Calculated properties

At the r2SCAN+rVV10 level, a hexagonal TiSe(10$\bar{1}$0)/fcc Cu(111) junction shows a work of separation of 1.67 J/m², a shortest distance across of 2.29 Å and a contact potential of -0.80 eV. According to r2SCAN+rVV10, a cubic ScS(100)/hexagonal Pm(0001) junction has a work of separation of 1.51 J/m², a shortest distance across of 2.79 Å and a contact potential of -0.64 eV. At the r2SCAN+rVV10 level, a cubic LaB$_{6}$(111)/fcc Au(111) junction shows a work of separation of 1.92 J/m², a shortest distance across of 2.37 Å and a contact potential of -1.24 eV. At the r2SCAN+rVV10 level, a tetragonal AgAlSe$_{2}$(101)/monoclinic LaNbO$_{4}$(22$\bar{1}$) junction shows a work of separation of 0.89 J/m², a shortest distance across of 1.75 Å and an interface dipole of 0.92 eV. At the r2SCAN+rVV10 level, an orthorhombic Mo$_{2}$C(101)/monoclinic Y$_{2}$SiO$_{5}$(10$\bar{1}$) junction (remark: this method failed a lab check: work of separation) shows a work of separation of 1.96 J/m². According to r2SCAN+rVV10, a cubic TiN(100)/C15 YRh$_{2}$(110) junction has a work of separation of 2.41 J/m², a shortest distance across of 2.07 Å and a contact potential of -1.35 eV. According to r2SCAN+rVV10, Fm-3m Co2FeSi(110) on F-43m AlP(110) (remark: this method failed a lab check: work of separation) has a work of separation of 2.29 J/m². At the r2SCAN+rVV10 level, a Pt(001)/Sr-terminated SrZrO$_{3}$(101) (orthorhombic perovskite type) stack (remark: this method failed a lab check: a work of adhesion's change between two substrates) shows a work of separation of 1.54 J/m², a work of adhesion (at most twice the metal's surface energy) of 1.54 J/m² and a contact angle of 113 degrees. At the r2SCAN+rVV10 level, an orthorhombic NiSi(001)/cubic Nb$_{3}$Ge(100) junction shows a work of separation of 4.20 J/m², a shortest distance across of 2.46 Å and a contact potential of 0.84 eV. According to r2SCAN+rVV10, a γ-Bi$_{2}$MoO$_{6}$(100)/stannite Ag$_{2}$ZnSnS$_{4}$(001) junction has a work of separation of 0.45 J/m², a shortest distance across of 2.19 Å and an interface dipole of -0.19 eV. According to r2SCAN+rVV10, a fcc Cu(110)/orthorhombic LaYO$_{3}$(001) junction (remark: this method failed a lab check: work of separation) has a work of separation of 1.67 J/m². According to r2SCAN+rVV10, a RuAl(110)/RuB$_{2}$(210) (ruthenium diboride type) stack (remark: this method failed its lab check) has a work of separation of 3.81 J/m², a work of adhesion (at most twice the metal's surface energy) of 3.81 J/m² and a contact angle of 66 degrees. At the r2SCAN+rVV10 level, a cubic ZnS(110)/tetragonal BaSrTi$_{2}$O$_{6}$(100) [perovskite (110)] junction shows a work of separation of 0.98 J/m², a shortest distance across of 2.02 Å and an interface dipole of 1.83 eV. At the r2SCAN+rVV10 level, a trirutile MgSb$_{2}$O$_{6}$(100)/cubic BP(110) junction shows a work of separation of 3.74 J/m², a shortest distance across of 1.45 Å and an interface dipole of 0.46 eV. At the r2SCAN+rVV10 level, a B2 HoMg(110)/L12 HfIr$_{3}$(110) junction shows a work of separation of 4.78 J/m², a shortest distance across of 2.62 Å and a contact potential of -1.17 eV. At the r2SCAN+rVV10 level, a L12 NbRh$_{3}$(100)/kesterite Cu$_{2}$ZnSnS$_{4}$(100) junction (remark: this method failed a lab check: work of separation) shows a work of separation of 2.89 J/m². According to r2SCAN+rVV10, C2/m NbSb2(001) on I4/mmm Sr3Ti2O7(001) (remark: this method failed a lab check: work of separation) has a work of separation of 1.19 J/m². At the r2SCAN+rVV10 level, a Mo(110)/La$_{2}$SiO$_{5}$($\bar{1}$01) (X1 oxyorthosilicate type) stack (remark: this method failed a lab check: a work of adhesion's change between two substrates) shows a work of separation of 1.31 J/m², a work of adhesion (at most twice the metal's surface energy) of 1.31 J/m² and a contact angle of 128 degrees. At the r2SCAN+rVV10 level, a L10 NbIr(100)/trigonal ZrTe$_{2}$(0001) junction shows a work of separation of 1.73 J/m², a shortest distance across of 2.79 Å and a contact potential of -1.24 eV. At the r2SCAN+rVV10 level, a δ-Ni$_{2}$Si(100)/rhombohedral Al$_{4}$C$_{3}$(0001) junction (remark: this method failed a lab check: work of separation) shows a work of separation of 2.32 J/m². At the r2SCAN+rVV10 level, a tetragonal ZnP$_{2}$(001)/antifluorite K$_{2}$Te(111) junction shows a work of separation of 0.48 J/m², a shortest distance across of 2.75 Å and an interface dipole of 2.25 eV. According to r2SCAN+rVV10, an orthorhombic Mo$_{2}$C(101)/hexagonal ZrB$_{2}$(10$\bar{1}$1) junction has a work of separation of 4.20 J/m², a shortest distance across of 1.61 Å and a contact potential of 0.21 eV. At the r2SCAN+rVV10 level, an orthorhombic Cu$_{3}$Sn(100)/trigonal CaCd$_{2}$Sb$_{2}$(0001) junction (remark: this method failed a lab check: work of separation) shows a work of separation of 0.97 J/m². At the r2SCAN+rVV10 level, Ag(001) on Ca-ended CaZrO3(010) (orthorhombic perovskite structure) (remark: this method failed a lab check: a work of adhesion's change between two substrates) shows a work of separation of 0.77 J/m², a work of adhesion (at most twice the metal's surface energy) of 0.77 J/m² and a contact angle of 114 degrees.